Calculated properties

Formula  Symmetry  Functional  Result
Al6Pd5La3  Pmmn  r²SCAN  number of electrons in occupied 3p states per Al atom 2.1; aluminum 3p band centre (filled states only, Fermi level at zero) -2.87 eV
Tl2UPu2S6  C2/m  r2SCAN+rVV10  number of electrons in occupied 6s states per Tl atom 1.9; thallium 6s band centre (filled states only, valence band top at zero) -5.12 eV; number of electrons in occupied 6p states per Tl atom 0.8; number of electrons in occupied 6d states per U atom 2.3; number of electrons in occupied 5f states per U atom 2.8; uranium 5f band centre (filled states only, valence band top at zero) -1.25 eV
SnHgCu2Se4  Pmn2_1  r2SCAN+rVV10  number of electrons in occupied 5p states per Sn atom 2.0; number of electrons in occupied 4p states per Se atom 4.7; selenium 4p band centre (filled states only, Fermi level at zero) -3.73 eV
Fe2Mn3Ge3  P6_3/mcm  r²SCAN  number of electrons in occupied 3d states per Mn atom 5.7; manganese 3d band centre (filled states only, Fermi level at zero) -2.96 eV; number of electrons in occupied 3d states per Fe atom 6.9; iron 3d band centre (filled states only, Fermi level at zero) -2.82 eV; number of electrons in occupied 4s states per Ge atom 1.5; germanium 4s band centre (filled states only, Fermi level at zero) -9.92 eV
AgB2F8  C2/m  r2SCAN+rVV10  number of electrons in occupied 4d states per Ag atom 9.3; silver 4d band centre (filled states only, valence band top at zero) -1.77 eV; number of electrons in occupied 2p states per B atom 0.8; boron 2p band centre (filled states only, valence band top at zero) -5.02 eV; number of electrons in occupied 2p states per F atom 5.5; fluorine 2p band centre (filled states only, valence band top at zero) -2.79 eV
Ba2Zn3Ga5  Ibam  r²SCAN  number of electrons in occupied 5p states per Ba atom 5.9; barium 5p band centre (filled states only, Fermi level at zero) -13.31 eV; number of electrons in occupied 3d states per Zn atom 10; zinc 3d band centre (filled states only, Fermi level at zero) -7.34 eV; number of electrons in occupied 4s states per Ga atom 1.4; gallium 4s band centre (filled states only, Fermi level at zero) -5.98 eV
Pt2CoFe  P4/mmm  r²SCAN  number of electrons in occupied 3d states per Fe atom 6.5; iron 3d band centre (filled states only, Fermi level at zero) -3.63 eV; number of electrons in occupied 3d states per Co atom 7.7; cobalt 3d band centre (filled states only, Fermi level at zero) -2.49 eV; number of electrons in occupied 5d states per Pt atom 9.0; platinum 5d band centre (filled states only, Fermi level at zero) -3.75 eV
GaMg3Ca  P2_1/m  r²SCAN  number of electrons in occupied 4s states per Ga atom 1.7; gallium 4s band centre (filled states only, Fermi level at zero) -6.29 eV; number of electrons in occupied 4p states per Ga atom 3.9; gallium 4p band centre (filled states only, Fermi level at zero) -2.04 eV
Ir3RuLa2Si4  P-4m2  r²SCAN  number of electrons in occupied 5d states per Ir atom 8.1; iridium 5d band centre (filled states only, Fermi level at zero) -3.20 eV; number of electrons in occupied 3p states per Si atom 2.7; silicon 3p band centre (filled states only, Fermi level at zero) -3.89 eV
HgPbP14  Pnma  r²SCAN  number of electrons in occupied 5d states per Hg atom 9.9; mercury 5d band centre (filled states only, valence band top at zero) -6.92 eV; number of electrons in occupied 6s states per Pb atom 1.9; lead 6s band centre (filled states only, valence band top at zero) -7.27 eV; number of electrons in occupied 6p states per Pb atom 1.8; lead 6p band centre (filled states only, valence band top at zero) -2.82 eV
C3H5F5O2S  P2_1/c  r2SCAN+rVV10  number of electrons in occupied 3p states per S atom 1.4; sulfur 3p band centre (filled states only, valence band top at zero) -8.67 eV; number of electrons in occupied 2p states per F atom 5.3; fluorine 2p band centre (filled states only, valence band top at zero) -4.62 eV
Ag5NaCl8  I-4  r2SCAN+rVV10  number of electrons in occupied 4d states per Ag atom 9.7; silver 4d band centre (filled states only, Fermi level at zero) -2.56 eV; number of electrons in occupied 3p states per Cl atom 5.5; chlorine 3p band centre (filled states only, Fermi level at zero) -2.81 eV